First-principles data

AM05 gives BaCuZn2 (space group R3m) a density of states within about 0.2 eV of the Fermi energy of 0.586 states/eV per atom, a mean magnitude of the group velocity on the Fermi surface of 5.345 10⁵ m/s and a ΔE (vs. Cmcm phase) of 5.98 meV/atom.

PBEsol predicts that Bi2MnO6 (space group P-31m) (remark: not the ground state) has a density of states within about 0.2 eV of the Fermi energy of 0.411 states/eV per atom, a spin polarization near the Fermi level of 10.19 %, a VRH shear modulus G of 57.91 GPa, a Hill Young's modulus EH of 155.0 GPa, a C11 of 251.6 GPa and a C12 of 157.1 GPa.

PBEsol predicts that AuCe4In2Pt3 (space group Amm2) has a density of states within about 0.2 eV of the Fermi energy of 1.963 states/eV per atom, a VRH shear modulus G of 38.14 GPa, a Hill Young's modulus EH of 102.0 GPa, a Hill-averaged Poisson ratio of 0.337, a longitudinal acoustic velocity (polycrystalline average) of 3.671 km s⁻¹ and a transverse wave speed cT in a polycrystalline solid of 1.819 km s⁻¹.

optB88-vdW gives CGe7 (space group Pmm2) a density of states within about 0.2 eV of the Fermi energy of 0.066 states/eV per atom.

OFR2 gives BaLaMn2S5 (space group P4/mmm) (-1.5% biaxial strain in the (001) plane) a density of states within about 0.2 eV of the Fermi energy of 0.243 states/eV per atom, a spin polarization near the Fermi level of 37.92 % and a largest atomic spin magnetic moment of 3.819 Bohr magnetons.

vdW-DF predicts that FeInNbRu (space group F-43m) has a density of states within about 0.2 eV of the Fermi energy of 0.295 states/eV per atom and a mean magnitude of the group velocity on the Fermi surface of 1.721 10⁵ m/s.

PBEsol predicts that CoRhNi4Zn2C2 (space group I4/mmm) has a density of states within about 0.2 eV of the Fermi energy of 0.714 states/eV per atom, a VRH shear modulus G of 88.18 GPa, a Hill Young's modulus EH of 234.5 GPa, a C11 of 325.1 GPa, a C12 of 211.3 GPa and a C13 of 132.1 GPa.

LDA gives Se4Te3 (space group C2/m) (at 3 GPa) (remark: doubtful: it relaxed to a cell whose proportions differ from the given one's by over 8%) a density of states within about 0.2 eV of the Fermi energy of 0.444 states/eV per atom.

PBEsol predicts that La2Ni4GeSb3 (space group P-4m2) (remark: doubtful) has a density of states within about 0.2 eV of the Fermi energy of 0.470 states/eV per atom.

LDA (VWN) predicts that rutile-type ruthenium oxide (+1% biaxial strain in the (110) plane) has a density of states within about 0.2 eV of the Fermi energy of 0.604 states/eV per atom.

HSE06 predicts that ordered YTe0.5S0.5 (space group R3m) has a density of states within about 0.2 eV of the Fermi energy of 0.143 states/eV per atom, a VRH shear modulus G of 50.70 GPa, a Hill Young's modulus EH of 125.7 GPa, a ΔE (vs. P63/mmc phase) of 7.59 meV/atom, a Hill-averaged Poisson ratio of 0.239 and a longitudinal acoustic velocity (polycrystalline average) of 5.104 km s⁻¹.

r2SCAN predicts that CoRh3Sc2Sn2 (space group Fmmm) has a density of states within about 0.2 eV of the Fermi energy of 0.578 states/eV per atom.